{"compound": "ordered ZnTe0.5Se0.5", "space_group": "Cm, #8", "method": "r2SCAN+rVV10", "rms displacement at 298 K (Se, a) [Å]": 0.099, "rms displacement at 298 K (Se, b) [Å]": 0.101, "rms displacement at 298 K (Se, c) [Å]": 0.104}
{"compound": "TiPt5Si", "space_group": "P4/mmm, #123", "method": "r2SCAN meta-GGA", "field gradient Vzz (Si) [×10²¹ V/m²]": 0.85}
{"compound": "Sc2AuN", "space_group": "Cmcm, #63", "method": "r2SCAN meta-GGA", "field gradient Vzz (Au) [×10²¹ V/m²]": 20.7, "field gradient's asymmetry (Au)": 0.29, "quadrupole coupling size (Au) [MHz]": 274, "highest NQR line (Au) [MHz]": 139}
{"compound": "Zr4PtSi", "space_group": "P4/mcc, #124", "method": "r2SCAN meta-GGA", "plasma frequency [eV]": 2.24, "rms Fermi velocity [×10⁵ m/s]": 2.52, "resistivity times mean free path [×10⁻¹⁶ Ω m²]": 27.8, "lowest plasma frequency [eV]": 1.83, "highest plasma frequency [eV]": 2.90, "resistivity times mean free path along best axis [×10⁻¹⁶ Ω m²]": 18.7}
{"compound": "Y3ONS2", "space_group": "C2/m", "system": "F on O's site, in the growth that favours it most", "method": "r2SCAN with HSE06 band edges", "remark": "further charges may be stable", "formation energy with Fermi level at valence band top (charge 0) [eV]": 0.38}
{"compound": "SnS on CdPSe3", "method": "r2SCAN+rVV10", "interface dipole [eV]": 0.006}
{"compound": "KAuO2", "space_group": "Pmmm, #47", "system": "197Au Mössbauer spectrum", "method": "r2SCAN meta-GGA", "quadrupole splitting (Au) [mm/s]": -1.19, "field gradient Vzz (Au) [×10²¹ V/m²]": -11.2, "field gradient's asymmetry (Au)": 0.06}
{"compound": "γ-GaSe", "system": "V(Se) defect, Wyckoff position 3a (0, 0, 0.48)", "method": "DD-RSH-CAM", "remark": "further charges may be stable", "zero phonon line (hole capture at charge -1) [eV]": 1.44, "relaxation energy (hole capture at charge -1) [eV]": 0.46, "mean phonon energy (hole capture at charge -1) [meV]": 19, "lower bound on the Huang Rhys factor (hole capture at charge -1)": 24.2, "classical barrier to nonradiative capture (hole capture at charge -1) [eV]": 0.52, "emission peak if radiative (hole capture at charge -1) [eV]": 0.98}